We ran PET-OMat-S (machine-learned potential) on AlGa3SbAs3 (Pm) (remark: without LO-TO splitting) and found that its top optical phonon is 321 cm-1.
When HgGaAlTe3Se (P1) is calculated with r²SCAN, the volume is 31.3 Å³/atom.
When α-oxygen (C2/m) (at 1.5 GPa) is calculated with MACE-MPA-0+D3(BJ) (machine-learned potential), the lowest optical phonon at the zone centre (negative if imaginary) is 103.1 cm⁻¹.
We ran r2SCAN+SOC on ScCu4Ga (Cmmm) and found that its volume is 14.1 Å³/atom.
When HgZn5S4Te2 (R3) (+4.5% shear strain between [11-20] and [0001]) is calculated with HSE06, the lowest optical phonon at the zone centre (negative if imaginary) is 42.05 cm⁻¹.
We ran r²SCAN on MnCoNi4 (Pmm2) (at 20 GPa) and found that its theoretical band gap is 0.00 eV.
When NaScCuAgCl6 (R3) is calculated with r2SCAN+rVV10 (remark: doubtful), the mean electron mass is 3.03 m_e.
We ran LDA on Ga2AlB2Sb5 (R3m) and found that its energy of formation is 0.24 eV/atom.
We ran GGA-PBEsol on W7Ag (C2/m) (remark: without LO-TO splitting) and found that its top optical phonon is 236 cm-1.
When Ru7Rh (Fm-3m) is calculated with PET-OMat-S (machine-learned potential), the energy of formation is 0.10 eV/atom.
We ran HSE06 on Ba3CoO6 (C2/m) (remark: doubtful) and found that its theoretical band gap is 0.30 eV.
We ran GGA-PBEsol on CdZn4Se2Te3 (R3m) and found that its energy of formation is -0.48 eV/atom.
We ran r2SCAN+SOC on Ag2HgSiS2Se2 (Fmm2) and found that its energy of formation is -0.38 eV/atom.
We ran r²SCAN on CaNiSn (P4/nmm) and found that its lowest optical phonon at the zone centre (negative if imaginary) is 29.77 cm⁻¹.
When AgH4MoNSe4 (I-4) is calculated with LDA, the theoretical smallest direct gap is 1.176 eV.
We ran r²SCAN on Mo6Mn4CoPd (I4/mmm) (on the lattice of V6Mn4CoPd) (remark: doubtful) and found that its mean distance to the nearest neighbour is 2.577 Å and its mean distance from the Mo site to its first shell of neighbours is 2.711 Å.
We ran r2SCAN+D3(BJ)-ATM on Mg3Zn2S5 (R3m) (remark: doubtful: it includes the strain energy of another functional's geometry) and found that its energy of formation is -1.42 eV/atom.
We ran GGA-PBEsol on SrHg3F8 (Pm-3m) and found that its static permittivity is 10.1.
We ran optB88-vdW on InGa2Al3As6 (P3m1) (remark: doubtful: the gap is so narrow that the bands may be crossed or inverted) and found that its theoretical smallest direct gap is 0.108 eV.
When Cs2HgGeSe4 (I-42m) (-3.6% uniaxial strain along [110]) is calculated with r²SCAN, the volume is 32.8 Å³/atom.
When Ba4BiTeSBr (I-4m2) is calculated with HSE06, the theoretical smallest direct gap is 1.168 eV and the hole mass (harmonic mean over directions) is 0.378 m_e.
We ran GGA-PBEsol on Rb2AcBiS4 (P2/m) (remark: without LO-TO splitting) and found that its top optical phonon is 251 cm-1.
We ran optB88-vdW on La2Rh (R-3m) and found that its energy of formation is -0.53 eV/atom.
We ran HSE06 on Cu2InAlS4 (I-42m) (on the lattice of Cu2GaAlS4) and found that its theoretical smallest direct gap is 2.073 eV.
When Hf2MoPt (P4/mmm) is calculated with r²SCAN, the density of states within about 0.2 eV of the Fermi level is 0.668 states/eV per atom, the mean Fermi velocity is 4.260 10⁵ m/s, the Drude plasma energy (mean over directions) is 4.955 eV, the Drude plasma energy (in the basal plane) is 5.296 eV, the Drude plasma energy (along c) is 4.191 eV and the resistivity times mean free path, ρλ (mean over directions) is 11.60 10⁻¹⁶ Ω m².
When KSnSb (R3m) is calculated with r²SCAN, the theoretical smallest direct gap is 0.665 eV.
We ran TASK on Bi2GaO4F (C2/m) and found that its mean electron mass is 0.49 m_e.
When LiCu3TiTe4 (P-43m) (+4.5% biaxial strain in the (111) plane) is calculated with HSE06, the theoretical smallest direct gap is 2.089 eV, the energy relative to the unstrained cell is 17.93 meV/atom and the mean in-plane stress, positive in tension is 2.432 GPa.
When IrPd2NiGe2 (P-4m2) is calculated with GGA-PBEsol, the resistivity times mean free path, ρλ (in the basal plane) is 14.17 10⁻¹⁶ Ω m², the resistivity times mean free path, ρλ (along c) is 20.86 10⁻¹⁶ Ω m², the Poisson's ratio (Hill average) is 0.381, the longitudinal speed of sound in a polycrystal is 4.687 km/s, the transverse speed of sound in a polycrystal is 2.055 km/s and the elastic Debye temperature is 284.9 K.
We ran r²SCAN on Rb2I2BrCl3 (R3m) and found that its hole mass (harmonic mean over directions) is 1.366 m_e, its highest zone-centre vibration of the computed cell is 259.0 cm⁻¹ and its energy of mixing from RbIBr2 and RbICl2 in the R-3m structure is 3.159 meV/atom.
When Mg2AsP3 (C2) is calculated with SCAN+rVV10, the volume is 21.8 Å³/atom.
We ran MS1 on CaZrF6 (calcium hexafluorozirconate) (Cmme) and found that its theoretical smallest direct gap is 6.934 eV.